First-principles data

formula; system; method; remark; result
the aqueous cleavage of the Si-O bond of Si(OH)F2-OSi(OH)3 (a cluster model of SiO2) by OH⁻; 3 further explicit waters, etchant at 1 mol/L, associative path; r2SCAN-D4/SMD//B3LYP-D4; this method missed its lab check; "ΔG‡(25 °C, largest rise from reactants or any earlier minimum) 51.8 kJ/mol; log10 of the reaction rate per bond in 1/s from the Eyring equation at 25 °C with 1 M etchant 3.7"
the aqueous cleavage of the Si-O bond of Si(OSiH3)(OH)2-OSiH3 (a cluster model of SiO2) by HO2⁻ (keeping its O-O bond); 3 further explicit waters, etchant at 1 mol/L, associative path; LC-ωPBE-D3(BJ)/SMD//B3LYP-D4; this method missed its lab check; "ΔG‡(25 °C, largest rise from reactants or any earlier minimum) 72.8 kJ/mol; log10 of the reaction rate per bond in 1/s from the Eyring equation at 25 °C with 1 M etchant 0.0"
splitting in aqueous solution, by the F⁻ anion with the NH4⁺ cation, of the Si–N bond in the Si(NH2)2(OH)-NHSiH3 cluster used to model silicon nitride; associative mechanism, 3 additional explicit waters, preformed etchant complex at 1 mol/L; PBE0-D3(BJ)/SMD//B3LYP-D4; "this method missed its lab check; probably overstates the barrier, as another protonated group would leave first; ωB97M-V's Si-N barriers are far below those from measured etch rates"; "ΔG‡(25 °C, largest rise from reactants or any earlier minimum) 47.4 kJ/mol; lg(k/s⁻¹) per bond from Eyring theory at 25 °C and c(preassociated etchant) = 1 mol/L 4.5"
aqueous Si-Si bond oxidation reaction Si(SiH3)2(OH)-SiH3 + H2O2 (cluster model of silicon); microsolvated by 2 additional H2O, c(etchant) = 1 mol/L, oxidation in multiple steps; LC-ωPBE-D3(BJ)/SMD//B3LYP-D4; this method missed its lab check; "ΔG‡(25 °C, largest rise from reactants or any earlier minimum) 126.9 kJ/mol; log10 of the reaction rate per bond in 1/s from the Eyring equation at 25 °C with 1 M etchant -9.4"
aqueous Ge–Ge hydrolysis of the germanium model cluster GeH(GeH3)(OH)–GeH3; neat H₂O, 3 added explicit H₂O, direct route other than the lowest-lying one located, no intermediate adduct; ωB97M-V/C-PCM//B3LYP-D4; "this method missed its lab check; the vibrations don't confirm a saddle; ωB97M-V's barriers for Ge and SiGe are far above those from measured etch rates"; ΔG‡(25 °C, largest rise from reactants or any earlier minimum) 154.1 kJ/mol
aqueous cleavage of the Si-O bond of Si(OH)2-O in the ring Si(OH)2O(Si(OH)2O) (a cluster model of strained SiO2) by H3PO4; 3 extra explicit H2O, [etchant] = 1 M, associative alternative to the lowest pathway found; PBE0-D3(BJ)/SMD//B3LYP-D4; "this method missed its lab check; a structure keeps a stray imaginary mode"; ΔG‡(25 °C, largest rise from reactants or any earlier minimum) 18.7 kJ/mol
aqueous-phase hydrolysis of the Ta-O linkage by H3O⁺ in the TaO(OH)2-OTaO(OH)2 cluster representing Ta2O5; 2 more waters included explicitly, 1 mol dm⁻³ etchant, proceeds by hydrolysis; ωB97M-V/C-PCM//B3LYP-D4; "this method missed its lab check; the metal has fewer neighbors than in many solids, so may react far more easily than its film; the metal may hold too few waters; ωB97M-V's barriers on metals are below measured ones; forms with a further bridge, which can be much lower, were left out"; "ΔG‡(25 °C, largest rise from reactants or any earlier minimum) 91.7 kJ/mol; log10 of the reaction rate per bond in 1/s from the Eyring equation at 25 °C with 1 M etchant -3.3"
the aqueous cleavage of the Ga-N bond of Ga(OH)2(H2O)-NHGa(OH)2(H2O) (a cluster model of GaN) by NH3; 3 further explicit waters, etchant at 1 mol/L, a path on which the metal first binds the new group; ωB97M-V/C-PCM//B3LYP-D4; "this method missed its lab check; the metal has fewer neighbors than in many solids, so may react far more easily than its film; the metal may hold too few waters; ωB97M-V's barriers on metals are below measured ones; forms with a further bridge, which can be much lower, were left out"; "ΔG‡(25 °C, largest rise from reactants or any earlier minimum) 54.5 kJ/mol; log10 of the reaction rate per bond in 1/s from the Eyring equation at 25 °C with 1 M etchant 3.3"
aqueous cleavage of the Si-N bond of Si(OPO(OH)2)(OH)2-NHSiH3 (a cluster model of nitride in phosphoric acid) by OH⁻; with 3 extra explicit water molecules and 1 M etchant, via an associative route; PBE0-D3(BJ)/SMD//B3LYP-D4; "this method missed its lab check; ωB97M-V's Si-N barriers are far below those from measured etch rates"; "ΔG‡(25 °C, largest rise from reactants or any earlier minimum) 62.4 kJ/mol; log10 of the reaction rate per bond in 1/s from the Eyring equation at 25 °C with 1 M etchant 1.9"
aqueous-phase Ti–O bond scission by HF + H3O⁺ in the TiO2 model cluster Ti(OH)3-OTi(OH)3; 3 additional explicit water molecules, 1 M preassociated etchant, incoming ligand binds to the metal first; r2SCAN-D4/SMD//B3LYP-D4; "this method missed its lab check; the metal has fewer neighbors than in many solids, so may react far more easily than its film; the metal may hold too few waters; ωB97M-V's barriers on metals are below measured ones; forms with a further bridge, which can be much lower, were left out"; "ΔG‡(25 °C, largest rise from reactants or any earlier minimum) 48.7 kJ/mol; lg(k/s⁻¹) per bond from Eyring theory at 25 °C and c(preassociated etchant) = 1 mol/L 4.3"
the aqueous cleavage of the Si-O bond of Si(OH)2F-OSiH3 (a cluster model of SiO2) by two HF; 3 further explicit waters, etchant at 1 mol/L, its parts already together, associative path; r2SCAN-D4/SMD//B3LYP-D4; this method missed its lab check; "ΔG‡(25 °C, largest rise from reactants or any earlier minimum) 40.0 kJ/mol; lg(k/s⁻¹) per bond from Eyring theory at 25 °C and c(preassociated etchant) = 1 mol/L 5.8"
neutral aqueous hydrolysis of GeCl(OH)2–OGeH3 (a cluster mimicking GeO2) at the Ge–O bond; in neat water with 3 additional explicit waters, associative route; r2SCAN-D4/SMD//B3LYP-D4; this method missed its lab check; "ΔG‡(25 °C, largest rise from reactants or any earlier minimum) 26.0 kJ/mol; base-10 logarithm of the per-bond Eyring rate (s⁻¹) in neat water at 25 °C 8.2"
aqueous silicon–hydrogen bond oxidation in the Si(SiH3)3–H cluster model of Si with HO2⁻ as the oxidant; microsolvated by 3 additional H2O, c(etchant) = 1 mol/L, oxidation in multiple steps; ωB97M-V/SMD//B3LYP-D4; "this method missed its lab check; probably too high, as this functional overestimates saddles with a long O-O bond"; "ΔG‡(25 °C, largest rise from reactants or any earlier minimum) 91.0 kJ/mol; log10 of the reaction rate per bond in 1/s from the Eyring equation at 25 °C with 1 M etchant -3.1; Eyring log(k_2/M⁻¹ s⁻¹) per bond at 25 °C and infinite dilution -3.1"
aqueous Si-Si bond oxidation reaction SiH2(SiH3)-SiH3 + H2O2 (cluster model of silicon); alternative path (not the lowest found) via multi-step oxidation, 3 extra explicit waters, 1 M etchant; LC-ωPBE-D3(BJ)/SMD//B3LYP-D4; this method missed its lab check; ΔG‡(25 °C, largest rise from reactants or any earlier minimum) 162.5 kJ/mol
aqueous Si–O bond cleavage by H2O, assisted by H2SO4, in the low-k organosilicate model cluster Si(CH3)3-OSiH3; 3 extra explicit H2O, preassociated etchant at 1 mol/L, alternative to the lowest path found, direct route, no adduct; ωB97M-V/SMD//B3LYP-D4; this method missed its lab check; ΔG‡(25 °C, largest rise from reactants or any earlier minimum) 90.6 kJ/mol
the aqueous cleavage of the Sn-O bond of Sn(OH)3-OIn(OH)2(H2O) (a cluster model of an oxide of In, Ga, Zn or Sn, such as IGZO or ITO) by HF with H3O⁺; 3 further explicit waters, etchant at 1 mol/L, its parts already together, a path on which the metal first binds the new group; r2SCAN-D4/SMD//B3LYP-D4; "this method missed its lab check; the metal has fewer neighbors than in many solids, so may react far more easily than its film; the metal may hold too few waters; ωB97M-V's barriers on metals are below measured ones; forms with a further bridge, which can be much lower, were left out"; "ΔG‡(25 °C, largest rise from reactants or any earlier minimum) 58.2 kJ/mol; lg(k/s⁻¹) per bond from Eyring theory at 25 °C and c(preassociated etchant) = 1 mol/L 2.6"